Calculated properties

compound  symmetry  system  theory  remark  result
V3GeS8  Immm  -  r²SCAN  -  electronic density of states near the Fermi level (within about 0.4 eV) 0.396 states/eV per atom; DOS spin polarization near E_F 73.86 %; highest Γ-point phonon frequency of the simulation cell 409.1 1/cm; largest atomic spin magnetic moment 1.448 μ_B
cubic Laves phase Cr2Nb  -  -2.4% uniaxial strain along [110]  GGA-PBEsol  without LO-TO splitting  top zone-centre optical mode 420 1/cm